DFT results

compound & space group & case & functional & remark & result \\
\hline
Cu3AsS4 & Pmn21 & (110) surface, ending in CuS over CuS and CuS, from the bulk band edges & DFT-r2SCAN & - & ionization potential 4.89 eV \\
AlN & P42/mnm & Al(i), growth conditions most conducive to defect formation & r2SCAN with HSE06 band edges & - & formation energy with Fermi level at valence band top (charge -3) 24.41 eV \\
TaFeGe & Pnma & V(Fe)^0, iron-rich environment & DFT-r2SCAN & - & unrelaxed formation energy 1.29 eV; change of net moment 3 μB \\
Ba3Al(BO3)3 & R-3 & N(O), on the 18f position with (x, y, z) = (0.03, 0.89, 0.13) & r2SCAN with HSE06 band edges & - & zero phonon line (electron capture at charge 0) 3.63 eV; relaxation energy (electron capture at charge 0) 1.48 eV; mean phonon energy (electron capture at charge 0) 74 meV; classical barrier to nonradiative capture (electron capture at charge 0) 0.78 eV; emission peak if radiative (electron capture at charge 0) 2.15 eV; emission width at 300 K (electron capture at charge 0) 0.82 eV \\
Gd0.75Y0.25TiO3 & Pnma & substitutionally disordered alloy & r2SCAN+U & - & formation energy -3.56 eV per atom \\
AgCd2GaS4 & Pmn21 & Ag(Cd) & r2SCAN with HSE06 band edges & - & zero phonon line (electron capture at charge 0) 1.48 eV; relaxation energy (electron capture at charge 0) 0.15 eV; emission peak if radiative (electron capture at charge 0) 1.32 eV; emission width at 300 K (electron capture at charge 0) 0.21 eV \\
Sc2In4O9 & P-3c1 & N on O's site, site 12g at 0.04 0.36 0.92 & r2SCAN with HSE06 band edges & further charges may be stable & transition level above valence band (+3/0) 1.21 eV; transition level below conduction band (+3/0) 2.80 eV; transition level above valence band (0/-1) 2.17 eV; transition level below conduction band (0/-1) 1.84 eV \\
MgPuCl6 & C2/m & - & r2SCAN+rVV10 & - & exfoliation energy 12.5 meV/Å²; exfoliation energy 61 meV/atom; layer ionisation energy 7.83 eV \\
AgCd2AlO4 & I-42m & (110) surface, ending in O over 2 Cd, from the bulk band edges & DFT-HSE06 & - & electron affinity 4.97 eV \\
monoclinic HfO2 & - & La(Hf)–La(Hf) complex & PBE0 & the host may rearrange around La_Hf–La_Hf(0) & transition level above valence band (0/-2) 1.57 eV \\
Ca2RhCuGa & Imm2 & (011) surface plane, top layer Ga, then Rh & DFT-r2SCAN & - & work function 3.89 eV \\
alpha-quartz GeO2 & - & Y(Ge)–H(i) complex & DFT-HSE06 & shallow levels aren't counted & lowest stable charge 0 e \\
Co4B6O13 & I-43m & (100) surface plane, top layer half a plane of B, then 2 Co, from the bulk band edges & r2SCAN+U & - & electron affinity 3.82 eV \\
SrVI4 & C2/m & - & r2SCAN+U+rVV10 & - & net magnetic moment 0.50 μB per atom \\
ZnCN2 & I-42d & Zn(i) & DFT-HSE06 & further charges may be stable & transition level above valence band (+2/0) 2.81 eV; transition level below conduction band (+2/0) 2.11 eV \\
Zn2GeSiAs4 & I-4 & (110) surface plane, top layer ZnGeAs2, then ZnSiAs2, from the bulk band edges & DFT-r2SCAN & - & ionization potential 5.12 eV \\
C9H9ClCuN5 & P-1 & (100) surface plane, top layer H (out of CNH), then C (out of CH), 2 H (out of C2H3), C2H (out of C2H3), H (out of CH), C, CN (out of CNH) and N, from the bulk band edges & r2SCAN+rVV10 & - & ionization potential 4.90 eV \\
Sc2Te & Pnma & (101) surface plane, top layer Sc, then Sc, Te, Sc, Te and Sc & DFT-r2SCAN & - & surface energy 1.04 J/m² \\
cubic CaF2 & - & H(i)–H(i) complex & DFT-HSE06 & - & metastable transition level above valence band (-1/-2) 5.84 eV; metastable transition level below conduction band (-1/-2) 3.61 eV \\
ordered GeTe0.75Se0.25 & R3m & V(Te) & DD-RSH-CAM & further charges may be stable & transition level above valence band (0/-2) 0.02 eV; transition level below conduction band (0/-2) 0.33 eV \\
beta-Rb2C2O4 & - & (021) surface plane, top layer O, then Rb & DFT-r2SCAN & - & calculated gap at face 3.06 eV \\
GdFe4B & P6/mmm & (10-10) surface, ending in Gd2Fe2 over FeB and, on the other side, ending in FeB over 4 Fe & DFT-r2SCAN & - & mean surface energy 2.09 J/m²; mean tensile surface stress averaged over directions 1.5 N/m \\
Ba2AgMoO6 & C2/m & (001) surface, ending in half a plane of Ag over O & DFT-r2SCAN & - & moment within spheres of topmost atoms (Ag) 0.01 μB \\
Sr2Co2O5 & Cc & (010) surface plane, top layer 2 O, then O & DFT-r2SCAN & - & outer atoms move out from slab middle (O) -0.19 Å \\